DFT results

r2SCAN gives Co3Cu (space group R-3m, #166) a net magnetization of 1.35 μB per atom. r2SCAN+U+rVV10 predicts that C6H12CaMnO12 (space group C2/c) has a net magnetization of 0.16 μB per atom. r2SCAN predicts that Fe2PdAu (space group P4/mmm, #123) has a net magnetization of 1.66 μB per atom. r2SCAN+U predicts that BaMnF6 (space group R-3m, #166) has a net magnetization of 0.38 μB per atom. r2SCAN+rVV10 gives OsOCl4 (space group I4/m) a net magnetization of 0.00 μB per atom. r2SCAN predicts that Cr2MnGa (space group Imm2, #44) has a net magnetization of 0.00 μB per atom. r2SCAN predicts that GdCo3P2 (space group Pmmn, #59) has a net magnetization of 1.38 μB per atom. Measurements on Co2FeGe (Fm-3m) find a saturation moment per atom of 1.43 μB (L2_1). r2SCAN predicts that Heusler Co2FeGe has a net magnetization of 1.50 μB per atom. r2SCAN gives VMn3Ru4 (space group Pmmm, #47) a net magnetization of 1.29 μB per atom. r2SCAN predicts that Rb2AuF6 (space group C2/m, #12) has a net magnetization of 0.00 μB per atom. r2SCAN predicts that U3Pd3Sb4 (space group I-43d, #220) has a net magnetization of 0.00 μB per atom. r2SCAN+U+rVV10 predicts that MnAuI6 (space group C2/m, #12) has a net magnetization of 0.50 μB per atom. r2SCAN+rVV10 predicts that UZrSe4 (space group C2/m, #12) has a net magnetization of 0.33 μB per atom. r2SCAN gives MnSb3 (space group Pnma, #62) a net magnetization of 0.92 μB per atom. r2SCAN gives Eu2AmTaO6 (space group P2_1/c, #14) a net magnetization of 2.00 μB per atom. r2SCAN gives Cr3Co2N (space group P4_132, #213) a net magnetization of 0.85 μB per atom. r2SCAN+U predicts that CaPbCu2F8 (space group I-4, #82) has a net magnetization of 0.00 μB per atom. r2SCAN+rVV10 gives Ba4Pt (space group P2/m) a net magnetization of 0.08 μB per atom. r2SCAN predicts that Sr2CoPdAs4 (space group Amm2) has a net magnetization of 0.00 μB per atom. r2SCAN gives Nb3CoN (space group Cmcm, #63) a net magnetization of 0.00 μB per atom. r2SCAN gives MnNiP2 (space group Pmn2_1, #31) a net magnetization of 0.00 μB per atom. r2SCAN+rVV10 predicts that KAgUS3 (space group P21/m) has a net magnetization of 0.33 μB per atom. r2SCAN+U+rVV10 gives CoBrF2 (space group C2/m) a net magnetization of 0.75 μB per atom. r2SCAN+rVV10 gives C14H12CuN4O4 (space group C2/c) a net magnetization of 0.03 μB per atom.